DFT results

At the DFT-LDA level, a two-dimensional structure of SnCuO₂ [Cm] (2 layers) shows a work function of 4.82 eV.

According to GGA-PBE, the (1 1 0) surface plane of In₃Sn₂ [C2/m] (4.6 Å film) has a work function of 4.22 eV.

According to SCAN, SnSiGe₂ [P4̄m2] has a volume of 24.8 Å³ per atom.

At the MACE-MPA-0+D3(BJ) (machine-learned potential) level, the V_B⁰ defect in BPS₄ [I222] (under +2.4% of biaxial strain in the (001) plane, 36-atom cell, from the pure elements) shows a defect formation energy of 2.82 eV.

At the r²SCAN+rVV10 level, the V_O⁰ defect (next to 1 Ir and 2 Ti) in TiIrO₄ [Cmmm] (24-atom cell, from the pure elements) (remark: doubtful: it includes the strain energy of another functional's geometry) shows a defect formation energy of 4.02 eV.

At the GGA-PBEsol level, the Se_Te⁰ defect (site 1 of 2) in a sheet of Hf₄SeS₃Te₄ (36-atom cell) shows a work function of 4.77 eV.

According to GGA-PBE, the (110) surface of CrMnTe2 [P4/mmm] (8.6 Å film) has a surface energy of 0.31 J/m².

According to PBE+D3, a neutral H interstitial in Sn3SiC4 [P-43m] (32-atom cell, from the pure elements) (remark: doubtful: it includes the strain energy of another functional's geometry) has a defect formation energy of 2.39 eV.

According to DFT-LDA, Sn₃SiGe₂C₂ [P3m1] has a volume of 19.4 Å³ per atom.

According to GGA-PBEsol, the O_N defect (next to 1 Al and 3 Sc) in ScAlN₂ [P3m1] (1 in 18) has a theoretical widest gap near the Fermi level of 3.144 eV and a theoretical gap between filled and empty levels of 0.000 eV.

At the r2SCAN meta-GGA level, In₃AlO₆ [Cm] shows a theoretical band gap of 1.79 eV.

According to DFT-LDA, the Hf_Ta defect in Ta₃Pb [Pm3̄n] (1 in 24) (remark: doubtful: it includes the strain energy of another functional's geometry) has a substitution energy of -0.19 eV.

According to GGA-PBEsol, LaRu2As2 [I4/mmm] has an energy of formation of -0.78 eV per atom.

According to PBE+D3(BJ), a two-dimensional structure of MgNSe₃ [R3̄] (2 layers) has a density of states within about 0.2 eV of the Fermi level of 0.192 states/eV per atom.

At the PET-OMat-S (machine-learned potential) level, the (1 0 0) surface plane of In₂GaAs₃ [Imm2] (8.4 Å film) shows a surface energy of 0.46 J/m².

According to r2SCAN meta-GGA, Bi₂V₂O₇Cl [P1] (close pair) has a net spin moment of the cell of 2 μB, a largest spin moment on one atom of 1.353 μB and an interaction energy of the pair (negative for attraction) of -0.258 eV.

According to PET-OMat-S (machine-learned potential), Cd₂AlCr₃S₈ [R3̄m] has a shear modulus (Hill average) of 26.95 GPa, a Young's modulus (Hill average) of 72.69 GPa, a highest zone-centre vibration of the computed cell of 385.1 cm⁻¹, an energy of mixing from CdCr2S4 and CdAl2S4 in the Fd-3m structure of -0.501 meV/atom, a Poisson's ratio (Hill average) of 0.349 and a longitudinal speed of sound in a polycrystal of 5.381 km/s.

According to GGA-PBEsol, rock-salt BaSe [Fm-3m] has a theoretical smallest direct gap of 1.999 eV. Experimentally, it has a smallest direct gap of 3.66 eV (NaCl structure, 2 K, at X).

At the GGA-PBEsol level, Li3GaAl2O6 [C2/m] shows a bulk modulus of 143 GPa.

At the r²SCAN+rVV10 level, the Bi_Te defect in MoSeTe [P6₃mc] (1 in 8) (remark: doubtful: it includes the strain energy of another functional's geometry) shows a substitution energy of 1.46 eV.

According to GGA-PBEsol, the (1 0 0) surface plane of LiSbTe₂ [P4̄2₁m] (11.0 Å film) (remark: doubtful: the cell's symmetry or starting geometry may have kept it from a lower structure) has an electron affinity of 4.73 eV.

According to GGA-PBEsol, HfTaNbC₃ [I4mm] has an energy of formation of -0.78 eV per atom.

According to GGA-PBE, the (0 0 1) surface plane of Ti₂Sb [I4/mmm] (22.2 Å film) has a surface energy of 0.90 J/m².

According to SevenNet-0 (machine-learned potential), In₂BiGaO₆ [R3] has a bulk modulus of 129 GPa.